First-principles data

Compound, Symmetry, System, Theory, Result
scandium aluminate (ScAlO3), "R3c, no. 161", "neutral Sc_Al center, 40-atom simulation cell", r2SCAN meta-GGA, calculated width of the largest electronic gap close to E_F 5.044 eV; calculated occupied-unoccupied gap 5.044 eV
CdNiSe2, R3m, "(11-20) surface, 4.1 Å film", DFT (PBE), vacuum work function 5.13 eV
sodium chromate (Na2CrO4), "Cmcm, no. 63", "neutral Li_i center, 28-atom simulation cell", r2SCAN+rVV10, total magnetic moment per cell 1 μB; max. atomic spin moment m_s 0.623 μB
RbLuOS, R3m, "(11-20) surface, 3.7 Å film", DFT (PBE), E_vac − E_VBM 4.80 eV